With r²SCAN, we obtain for a (010)-oriented surface of orthorhombic HfPtSi [Pnma] (5.9 Å thick layer) a mean distance to the nearest neighbour of 2.512 Å, a distance between the film's outermost nuclei of 4.197 Å and a shortest distance between two atoms of 2.316 Å. Calculations on a 2D sheet of monoclinic Sn$_{2}$S$_{3}$Se [Cm] (1 layer thick) with r2SCAN+D3(BJ) yield a mean distance to the nearest neighbour of 2.592 Å, a height between the outermost atoms of 3.072 Å, a lattice constant a of 3.701 Å and a lattice constant b of 6.399 Å. Calculations on the (101) surface of BaRu2P2 [I4/mmm] (3.8 Å film) with PBEsol yield a mean distance to the nearest neighbour of 2.468 Å, a distance between the film's outermost nuclei of 2.542 Å and a shortest distance between two atoms of 2.239 Å. Calculations on a (110)-oriented surface of tetragonal YSc$_{4}$N$_{5}$ [I4/m] (5.1 Å thick layer) with PBEsol yield a mean distance to the nearest neighbour of 2.054 Å, a distance between the film's outermost nuclei of 3.962 Å and a shortest distance between two atoms of 1.974 Å. With PBE, we obtain for the (11-20) surface of Mg2HgZn2Te5 [R3m] (4.5 Å film) a mean distance to the nearest neighbour of 2.680 Å, a distance between the film's outermost nuclei of 3.028 Å and a shortest distance between two atoms of 2.594 Å. With PBEsol, we obtain for a 2D sheet of SnHfPtSe$_{6}$ a mean distance to the nearest neighbour of 2.577 Å, a height between the outermost atoms of 3.297 Å, a lattice constant a of 3.737 Å, a lattice constant b of 18.74 Å, a mean distance from Pt to its 6 nearest neighbours of 2.533 Å and a mean distance from Hf to its 6 nearest neighbours of 2.666 Å. Calculations on a (010)-oriented surface of monoclinic TiPdSi$_{2}$ [P2$_{1}$/m] (7.0 Å thick layer) with PBEsol yield a mean distance to the nearest neighbour of 2.414 Å, a distance between the film's outermost nuclei of 5.660 Å and a shortest distance between two atoms of 2.315 Å. Calculations on a (010)-oriented surface of orthorhombic TiMo$_{4}$ [Fmmm] (6.8 Å thick layer) with PBE yield a mean distance to the nearest neighbour of 2.689 Å, a distance between the film's outermost nuclei of 4.622 Å and a shortest distance between two atoms of 2.670 Å. Calculations on the (001) surface of HfZrO4 [P21/c] (5.4 Å film) with PBEsol yield a mean distance to the nearest neighbour of 1.962 Å, a distance between the film's outermost nuclei of 4.246 Å and a shortest distance between two atoms of 1.943 Å. Calculations on a (110)-oriented surface of rock-salt BaS [Fm$\bar{3}$m] (13.7 Å thick layer) with PBE yield a mean distance to the nearest neighbour of 3.094 Å, a distance between the film's outermost nuclei of 11.14 Å and a shortest distance between two atoms of 3.055 Å. With PBE, we obtain for a (11$\bar{2}$0)-oriented surface of CdI2-type NiTe$_{2}$ (5.8 Å thick layer) a mean distance to the nearest neighbour of 2.507 Å, a distance between the film's outermost nuclei of 3.965 Å and a shortest distance between two atoms of 2.504 Å. Calculations on the (001) surface of MgZr2O5 [Cmcm] (15.6 Å film) with PBEsol yield a mean distance to the nearest neighbour of 1.981 Å, a distance between the film's outermost nuclei of 14.53 Å and a shortest distance between two atoms of 1.822 Å. With PBE, we obtain for the (110) surface of VTaC2 [P4/mmm] (4.4 Å film) a mean distance to the nearest neighbour of 2.070 Å, a distance between the film's outermost nuclei of 2.198 Å and a shortest distance between two atoms of 2.028 Å. With PBEsol, we obtain for a sheet of Sn2Si2S2Te3Se3 a mean distance to the nearest neighbour of 2.492 Å, a height between the outermost atoms of 3.527 Å, a lattice constant a of 7.314 Å, a lattice constant b of 7.371 Å, a mean distance from Se to its 3 nearest neighbours of 2.590 Å and a mean distance from Te to its 3 nearest neighbours of 2.794 Å. Calculations on a (110)-oriented surface of 3C-GaP (5.8 Å thick layer) with r²SCAN yield a mean distance to the nearest neighbour of 2.334 Å, a distance between the film's outermost nuclei of 4.253 Å and a shortest distance between two atoms of 2.316 Å. Calculations on a 2D sheet of hexagonal SiC [P$\bar{6}$m2] (3 monolayers) with r2SCAN+rVV10 yield a mean distance to the nearest neighbour of 1.777 Å, a height between the outermost atoms of 6.916 Å and a mean spacing of the layers of 3.452 Å. With PBEsol, we obtain for a (110)-oriented surface of cubic TiTaRu$_{2}$ [Fm$\bar{3}$m] (4.4 Å thick layer) a mean distance to the nearest neighbour of 2.536 Å, a distance between the film's outermost nuclei of 2.165 Å and a shortest distance between two atoms of 2.536 Å. With r²SCAN, we obtain for a 2D sheet of Zr$_{4}$S$_{4}$Te$_{3}$Se a mean distance to the nearest neighbour of 2.661 Å, a height between the outermost atoms of 3.810 Å, a lattice constant a of 7.597 Å, a lattice constant b of 13.21 Å, a mean distance from Se to its 3 nearest neighbours of 2.680 Å and a mean distance from Te to its 3 nearest neighbours of 2.914 Å. Calculations on a (11$\bar{2}$0)-oriented surface of rhombohedral Ti$_{2}$CN [R$\bar{3}$m] (4.5 Å thick layer) with PBE yield a mean distance to the nearest neighbour of 2.087 Å, a distance between the film's outermost nuclei of 3.160 Å and a shortest distance between two atoms of 2.046 Å. Calculations on a (0001)-cut slab of Au$_{2}$Ag (~14 Å thick ({111} of the parent cubic lattice), outermost Au replaced by Ni) with PBEsol yield a mean distance to the nearest neighbour of 2.698 Å, a height between the outermost atoms of 11.15 Å and a distance from a replaced site to the nearest atom of the rest of the film of 2.616 Å. With PBE, we obtain for a (001)-oriented surface of monoclinic PtNi$_{3}$ [C2/c] (3.7 Å thick layer) a mean distance to the nearest neighbour of 2.438 Å, a distance between the film's outermost nuclei of 1.868 Å and a shortest distance between two atoms of 2.399 Å. With PBE, we obtain for a (11$\bar{2}$0)-oriented surface of PdCoO$_{2}$ delafossite (7.2 Å thick layer) a mean distance to the nearest neighbour of 1.901 Å, a distance between the film's outermost nuclei of 5.684 Å and a shortest distance between two atoms of 1.849 Å. Calculations on a (11$\bar{2}$0)-oriented surface of hexagonal FeCo$_{2}$ [P$\bar{6}$m2] (4.9 Å thick layer) with PBEsol yield a mean distance to the nearest neighbour of 2.355 Å, a distance between the film's outermost nuclei of 3.731 Å and a shortest distance between two atoms of 2.338 Å. With PBEsol, we obtain for a (010)-oriented surface of orthorhombic TiGeO$_{4}$ [Cmmm] (6.4 Å thick layer) a mean distance to the nearest neighbour of 1.843 Å, a distance between the film's outermost nuclei of 5.972 Å and a shortest distance between two atoms of 1.791 Å. Calculations on a (100)-oriented surface of monoclinic Pb$_{5}$Se$_{4}$Te [C2/m] (18.9 Å thick layer) with PBEsol yield a mean distance to the nearest neighbour of 2.940 Å, a distance between the film's outermost nuclei of 17.47 Å and a shortest distance between two atoms of 2.795 Å. With PBE, we obtain for the (001) surface of β-FeB [Pnma] (6.0 Å film) a mean distance to the nearest neighbour of 1.901 Å, a distance between the film's outermost nuclei of 4.931 Å and a shortest distance between two atoms of 1.670 Å. Calculations on a (110)-oriented surface of zinc-blende InSb (6.9 Å thick layer) with r²SCAN yield a mean distance to the nearest neighbour of 2.835 Å, a distance between the film's outermost nuclei of 5.181 Å and a shortest distance between two atoms of 2.823 Å. With PBE, we obtain for the (11-20) surface of TaSiC2 [P3m1] (8.0 Å film) a mean distance to the nearest neighbour of 1.916 Å, a distance between the film's outermost nuclei of 6.682 Å and a shortest distance between two atoms of 1.812 Å. With PBEsol, we obtain for the (001) surface of W2MoSi6 [C222] (13.2 Å film) a mean distance to the nearest neighbour of 2.502 Å, a distance between the film's outermost nuclei of 11.11 Å and a shortest distance between two atoms of 2.432 Å. With r2SCAN+D3(BJ), we obtain for a 2D sheet of monoclinic TiPt$_{2}$S$_{2}$Se$_{4}$ [Cm] (1 layer thick) a mean distance to the nearest neighbour of 2.437 Å, a height between the outermost atoms of 3.155 Å, a lattice constant a of 3.590 Å and a lattice constant b of 18.16 Å. Calculations on a (001)-oriented surface of bcc In (17.2 Å thick layer) with PBE yield a mean distance to the nearest neighbour of 3.266 Å, a distance between the film's outermost nuclei of 14.90 Å and a shortest distance between two atoms of 3.246 Å. With PBE, we obtain for the (100) surface of FeB-type HfSi [Pnma] (13.8 Å film) a mean distance to the nearest neighbour of 2.570 Å, a distance between the film's outermost nuclei of 12.14 Å and a shortest distance between two atoms of 2.440 Å.